{"compound": "KNa₂Sb₃Zn₃", "space_group": "P6̄m2, #187", "method": "r2SCAN", "crystal density [g/cm³]": 4.31, "signed distance to the hull of all other phases (positive above) [meV per atom]": 6, "E_coh [eV atom⁻¹]": 2.12}
{"compound": "Sb2(HPO3)3", "space_group": "P-1", "method": "r²SCAN+rVV10", "crystal density [g/cm³]": 3.47, "signed distance to the hull of all other phases (positive above) [meV per atom]": 50, "E_coh [eV atom⁻¹]": 4.51, "experiment": "density = 3.33 g/cm³ (triclinic, single crystal)"}
{"compound": "Al₂BeO₆Ti", "space_group": "P1̄, #2", "method": "r2SCAN", "crystal density [g/cm³]": 3.89, "signed distance to the hull of all other phases (positive above) [meV per atom]": 26, "E_coh [eV atom⁻¹]": 6.51}
{"compound": "Br₂Cs₂I₄Pd", "space_group": "I4/mmm, #139", "method": "r²SCAN+rVV10", "crystal density [g/cm³]": 5.10, "signed distance to the hull of all other phases (positive above) [meV per atom]": 12, "E_coh [eV atom⁻¹]": 2.66}